DFT results

InSb:S (F-43m, N_S = 9.0×10²⁰ cm⁻³, 6.25% of Sb sites), neutral dopants in a periodic supercell, lattice constants fixed at the undoped r2SCAN+rVV10 values, without SOC by HSE06 on r²SCAN geometries (remark: not checked against measurements; the sampled k-points may miss some valleys) → Fermi level referenced to the CBM in the charged, jellium-compensated undoped cell with as many conduction electrons 1.131 eV
MgZnO2 (Pmc21) with Hf on 3.12% of the Mg sites (6.6×10²⁰ cm⁻³), ordered alloy, periodic array of neutral dopants, at the undoped r2SCAN lattice, no spin-orbit coupling by LAK on r²SCAN geometries (remark: not checked against measurements; the Fermi level is uncertain) → Fermi level position with respect to the conduction band edge (E_F − E_c) 1.083 eV
Zn2SnO4 (P4122) with In on 6.25% of the Zn sites (1.5×10²¹ cm⁻³), periodic array of neutral dopants, site beside 6 O, at the undoped r2SCAN lattice, site symmetry 2, no spin-orbit coupling by r2SCAN meta-GGA (remark: not checked against measurements; another form is close in energy, and other methods may prefer it) → Fermi level referenced to the CBM in the charged, jellium-compensated undoped cell with as many conduction electrons 1.388 eV
diamond:Sb (Fd-3m host, 0.781% Sb occupancy of the C sites, 1.4×10²¹ dopants per cm³), neutral dopants arranged periodically, fixed undoped r2SCAN cell, without spin-orbit interaction by HSE06 on r²SCAN geometries (remark: not checked against measurements) → Fermi level referenced to the CBM in the charged, jellium-compensated undoped cell with as many conduction electrons 0.287 eV
Te_P-doped InAlP2 (P-4m2) at 3.12% site fraction, 6.8×10²⁰ Te/cm³, ordered alloy, neutral dopants in a periodic supercell, undoped r2SCAN lattice parameters, without SOC by HSE06 on r²SCAN geometries (remark: not checked against measurements; the sampled k-points may miss some valleys) → Fermi level referenced to the CBM in the charged, jellium-compensated undoped cell with as many conduction electrons 0.309 eV
c-SrTiO3:Sb (Pm-3m) with Sb_Ti on 6.25% of Ti sites, 1.0×10²¹ cm⁻³, neutral dopants arranged periodically, fixed undoped r2SCAN cell, without spin-orbit interaction by LAK on r²SCAN geometries (remark: not checked against measurements; forms that distort the whole host were lower) → E_F − E_C (rigid-band approximation, undoped host at the same electron concentration) 0.147 eV, rigid-band density of states at the Fermi level of the undoped host at the same electron concentration 1.3e+22 per eV per cm³
α-phase Ga2O3 (space group R-3c) with 6.25% of the Ga atoms replaced by Si (2.6×10²¹ cm⁻³), neutral dopants arranged periodically, fixed undoped r2SCAN cell, without spin-orbit interaction by HSE06 on r²SCAN geometries (remark: not checked against measurements) → Fermi level referenced to the CBM in the charged, jellium-compensated undoped cell with as many conduction electrons 1.926 eV
InSb:Se (F-43m, N_Se = 9.0×10²⁰ cm⁻³, 6.25% of Sb sites), neutral dopants in a periodic supercell, lattice constants fixed at the undoped r2SCAN+rVV10 values, without SOC by HSE06 on r²SCAN geometries (remark: not checked against measurements) → E_F − E_C (rigid-band approximation, undoped host at the same electron concentration) 1.124 eV, rigid-band density of states at the Fermi level of the undoped host at the same electron concentration 3.9e+21 per eV per cm³
Si3Ge:Bi (P-4m2, [Bi] = 3.8×10²⁰ cm⁻³, 1.04% of Si sites), ordered alloy, neutral dopants (periodic supercell), site neighbored by 2 Si and 2 Ge, pristine r2SCAN lattice, site symmetry mm2, spin-orbit coupling excluded by TASK on r²SCAN geometries (remark: not checked against measurements; another form is close in energy, and other methods may prefer it; the sampled k-points may miss some valleys) → Fermi level position with respect to the conduction band edge (E_F − E_c) 0.331 eV
ZnO (space group P63mc) with 2.08% Ge occupancy of the Zn sites (8.8×10²⁰ Ge atoms per cm³), neutral dopant in a 3m configuration, repeated periodically, cell clamped at the dopant-free r2SCAN lattice, SO coupling ignored by LAK on r²SCAN geometries (remark: not checked against measurements; the Fermi level is uncertain) → Fermi level position with respect to the conduction band edge (E_F − E_c) 1.437 eV
α-Ga2O3 (R-3c) with F on 4.17% of the O sites (2.6×10²¹ cm⁻³), periodic array of neutral dopants, at the undoped r2SCAN lattice, no spin-orbit coupling by r2SCAN meta-GGA (remark: not checked against measurements) → E_F − E_C (rigid-band approximation, undoped host at the same electron concentration) 1.804 eV, rigid-band density of states at the Fermi level of the undoped host at the same electron concentration 3e+21 per eV per cm³
BP:Se (F-43m, N_Se = 6.7×10²⁰ cm⁻³, 1.56% of P sites), neutral dopants arranged periodically, fixed undoped r2SCAN cell, without spin-orbit interaction by TASK on r²SCAN geometries (remark: not checked against measurements) → Fermi level position with respect to the conduction band edge (E_F − E_c) 0.194 eV
Sn-doped BAs (F-43m, 6.25% of B sites substituted, 2.3×10²¹ cm⁻³), neutral dopants arranged periodically, fixed undoped r2SCAN cell, without spin-orbit interaction by LAK on r²SCAN geometries (remark: not checked against measurements) → Fermi level referenced to the CBM in the charged, jellium-compensated undoped cell with as many conduction electrons 0.437 eV
c-BN:Sn (F-43m) with Sn_B on 3.12% of B sites, 2.7×10²¹ cm⁻³, neutral dopants arranged periodically, fixed undoped r2SCAN cell, without spin-orbit interaction by r2SCAN meta-GGA (remark: not checked against measurements) → Fermi level referenced to the CBM in the charged, jellium-compensated undoped cell with as many conduction electrons 0.743 eV
ZnTe:Al (F-43m, N_Al = 2.8×10²⁰ cm⁻³, 1.56% of Zn sites), neutral dopants in a periodic supercell, lattice constants fixed at the undoped r2SCAN+rVV10 values, without SOC by TASK on r²SCAN geometries (remark: not checked against measurements; the sampled k-points may miss some valleys) → Fermi level position with respect to the conduction band edge (E_F − E_c) 0.384 eV
MgZnO2:Hf (space group Pmc2₁) with Hf substituting 6.25% of Mg, [Hf_Mg] = 1.3×10²¹ cm⁻³, ordered alloy, neutral dopants in a periodic supercell, undoped r2SCAN lattice parameters, without SOC by LAK on r²SCAN geometries (remark: not checked against measurements) → E_F − E_C (rigid-band approximation, undoped host at the same electron concentration) 1.553 eV, rigid-band density of states at the Fermi level of the undoped host at the same electron concentration 3.4e+21 per eV per cm³
MgZnO2 in space group Pmc2₁ with 3.12% Mo substitution on the Mg sublattice, 6.6×10²⁰ cm⁻³, ordered alloy, periodic array of neutral dopants, at the undoped r2SCAN lattice, site symmetry 1, no spin-orbit coupling by r2SCAN meta-GGA (remark: not checked against measurements; another form is close in energy, and other methods may prefer it) → Fermi level position with respect to the conduction band edge (E_F − E_c) 0.803 eV
InSb:S (F-43m, N_S = 4.5×10²⁰ cm⁻³, 3.12% of Sb sites), neutral dopants in a periodic supercell, lattice constants fixed at the undoped r2SCAN+rVV10 values, without SOC by r2SCAN meta-GGA (remark: not checked against measurements; the sampled k-points may miss some valleys) → Fermi level referenced to the CBM in the charged, jellium-compensated undoped cell with as many conduction electrons 0.938 eV
ZnO (space group P63mc) with 1.39% V occupancy of the Zn sites (5.9×10²⁰ V atoms per cm³), neutral dopants arranged periodically, fixed undoped r2SCAN cell, without spin-orbit interaction by TASK on r²SCAN geometries (remark: not checked against measurements) → Fermi level referenced to the CBM in the charged, jellium-compensated undoped cell with as many conduction electrons 0.793 eV
c-SrTiO3:La (Pm-3m) with La_Sr on 12.5% of Sr sites, 2.1×10²¹ cm⁻³, neutral dopants arranged periodically, fixed undoped r2SCAN cell, without spin-orbit interaction by TASK on r²SCAN geometries (remark: not checked against measurements; forms that distort the whole host were lower) → Fermi level position with respect to the conduction band edge (E_F − E_c) 0.201 eV
Al-doped ZnSe (F-43m, 6.25% of Zn sites substituted, 1.4×10²¹ cm⁻³), neutral dopants arranged periodically, fixed undoped r2SCAN cell, without spin-orbit interaction by LAK on r²SCAN geometries (remark: not checked against measurements; the sampled k-points may miss some valleys) → Fermi level position with respect to the conduction band edge (E_F − E_c) 1.201 eV
ZnSe:I (F-43m, N_I = 6.9×10²⁰ cm⁻³, 3.12% of Se sites), neutral dopants arranged periodically, fixed undoped r2SCAN cell, without spin-orbit interaction by LAK on r²SCAN geometries (remark: not checked against measurements; the sampled k-points may miss some valleys) → Fermi level position with respect to the conduction band edge (E_F − E_c) 1.059 eV
Sb-doped rutile GeO2 (P42/mnm) with 6.25% of the Ge sites substituted (2.2×10²¹ cm⁻³), neutral dopants arranged periodically, fixed undoped r2SCAN cell, without spin-orbit interaction by LAK on r²SCAN geometries (remark: not checked against measurements) → Fermi level position with respect to the conduction band edge (E_F − E_c) 1.471 eV
Ga:CdSe in the wurtzite (P6₃mc) structure at [Ga] = 4.9×10²⁰ cm⁻³, i.e. 2.78% of the Cd sites, neutral dopants in a periodic supercell, lattice constants fixed at the undoped r2SCAN+rVV10 values, without SOC by HSE06 on r²SCAN geometries (remark: not checked against measurements) → E_F − E_C (rigid-band approximation, undoped host at the same electron concentration) 1.107 eV, rigid-band density of states at the Fermi level of the undoped host at the same electron concentration 1e+21 per eV per cm³
c-SrTiO3:Nb (Pm-3m) with Nb_Ti on 12.5% of Ti sites, 2.1×10²¹ cm⁻³, neutral dopants arranged periodically, fixed undoped r2SCAN cell, without spin-orbit interaction by LAK on r²SCAN geometries (remark: not checked against measurements; forms that distort the whole host were lower) → Fermi level referenced to the CBM in the charged, jellium-compensated undoped cell with as many conduction electrons 0.221 eV
MgZnO2:Nb (space group Pmc2₁) with Nb substituting 6.25% of Mg, [Nb_Mg] = 1.3×10²¹ cm⁻³, ordered alloy, neutral dopants in a periodic supercell, undoped r2SCAN lattice parameters, without SOC by LAK on r²SCAN geometries (remark: not checked against measurements) → Fermi level position with respect to the conduction band edge (E_F − E_c) 1.063 eV
S-doped GaSb (F-43m, 6.25% of Sb sites substituted, 1.1×10²¹ cm⁻³), neutral dopants in a periodic supercell, lattice constants fixed at the undoped r2SCAN+rVV10 values, without SOC by r2SCAN meta-GGA (remark: not checked against measurements; the sampled k-points may miss some valleys) → Fermi level referenced to the CBM in the charged, jellium-compensated undoped cell with as many conduction electrons 0.645 eV
Zn2SnO4 (P4122) with 12.5% of the Zn sites occupied by Ce (3.1×10²¹ cm⁻³), r2SCAN cell dimensions of the dopant-free crystal, periodic neutral dopants on 4-coordinate sites with O ligands, spin-orbit effects excluded by TASK on r²SCAN geometries (remark: not checked against measurements) → Fermi level referenced to the CBM in the charged, jellium-compensated undoped cell with as many conduction electrons 1.843 eV
chlorine-doped Zn2SnO4 (P4122) with Cl substituting on 1.56% of O sites (7.7×10²⁰ cm⁻³), periodic array of neutral dopants, site beside 3 Zn and 1 Sn, at the undoped r2SCAN lattice, no spin-orbit coupling by TASK on r²SCAN geometries (remark: not checked against measurements) → Fermi level position with respect to the conduction band edge (E_F − E_c) 0.882 eV
InSb (F-43m) with Si on 1.56% of the In sites (2.3×10²⁰ cm⁻³), periodic array of neutral dopants, at the undoped r2SCAN+rVV10 lattice, no spin-orbit coupling by TASK on r²SCAN geometries (remark: not checked against measurements; the sampled k-points may miss some valleys) → Fermi level position with respect to the conduction band edge (E_F − E_c) 0.931 eV
wurtzite CdS (P63mc) with Cl on 2.78% of the S sites (5.5×10²⁰ cm⁻³), periodic array of neutral dopants, at the undoped r2SCAN+rVV10 lattice, no spin-orbit coupling by r2SCAN meta-GGA (remark: not checked against measurements) → E_F − E_C (rigid-band approximation, undoped host at the same electron concentration) 0.946 eV, rigid-band density of states at the Fermi level of the undoped host at the same electron concentration 1.3e+21 per eV per cm³
MgZnO2:In (space group Pmc2₁) with In substituting 6.25% of Zn, [In_Zn] = 1.3×10²¹ cm⁻³, ordered alloy, neutral dopants in a periodic supercell, undoped r2SCAN lattice parameters, without SOC by TASK on r²SCAN geometries (remark: not checked against measurements) → Fermi level position with respect to the conduction band edge (E_F − E_c) 0.873 eV